Within r2SCAN meta-GGA, SrCu2OSe (space group Cmcm) is found to have a states at the Fermi level per eV per atom of its element (Sr 4d) of 0.00, a states at the Fermi level per eV per atom of its element (Cu 3d) of 0.005, a states at the Fermi level per eV per atom of its element (O 2p) of 0.001 and a states at the Fermi level per eV per atom of its element (Se 4p) of 0.010. La10Ge3Sb3 (space group P-62m) was studied in r2SCAN meta-GGA, where its states at the Fermi level per eV per atom of its element (La 5d) equals 0.89, its states at the Fermi level per eV per atom of its element (La 4f) equals 0.075, its states at the Fermi level per eV per atom of its element (Ge 4s) equals 0.010, its states at the Fermi level per eV per atom of its element (Ge 4p) equals 0.15, its states at the Fermi level per eV per atom of its element (Sb 5s) equals 0.010 and its states at the Fermi level per eV per atom of its element (Sb 5p) equals 0.089. CoRh$_2$Pt$_6$ (space group C2/m) was studied in r2SCAN meta-GGA, where its states at the Fermi level per eV per atom of its element (Co 3d) equals 0.98, its states at the Fermi level per eV per atom of its element (Rh 4d) equals 1.19 and its states at the Fermi level per eV per atom of its element (Pt 5d) equals 0.82. Sc$_{12}$Ni$_5$Ga (space group Immm) was studied in r2SCAN meta-GGA, where its states at the Fermi level per eV per atom of its element (Sc 3d) equals 0.90, its states at the Fermi level per eV per atom of its element (Ni 3d) equals 0.40, its states at the Fermi level per eV per atom of its element (Ga 4s) equals 0.011 and its states at the Fermi level per eV per atom of its element (Ga 4p) equals 0.33. Within r2SCAN meta-GGA, TiCo$_5$Ga$_2$ (space group I4/mmm) is found to have a states at the Fermi level per eV per atom of its element (Ti 3d) of 0.48, a states at the Fermi level per eV per atom of its element (Co 3d) of 0.38, a states at the Fermi level per eV per atom of its element (Ga 4s) of 0.029 and a states at the Fermi level per eV per atom of its element (Ga 4p) of 0.13. BaSrPt (space group P3m1) was studied in r2SCAN+rVV10, where its states at the Fermi level per eV per atom of its element (Ba 5d) equals 0.41, its states at the Fermi level per eV per atom of its element (Sr 4d) equals 0.31 and its states at the Fermi level per eV per atom of its element (Pt 5d) equals 0.041. Within r2SCAN meta-GGA, Ni$_2$CuAl (space group P4/mmm) is found to have a states at the Fermi level per eV per atom of its element (Ni 3d) of 0.26, a states at the Fermi level per eV per atom of its element (Cu 3d) of 0.064 and a states at the Fermi level per eV per atom of its element (Al 3p) of 0.16. Within r2SCAN meta-GGA, Y$_3$Ir$_8$In (space group R3m) is found to have a states at the Fermi level per eV per atom of its element (Y 4d) of 0.45, a states at the Fermi level per eV per atom of its element (Ir 5d) of 1.11, a states at the Fermi level per eV per atom of its element (In 5s) of 0.35 and a states at the Fermi level per eV per atom of its element (In 5p) of 0.16.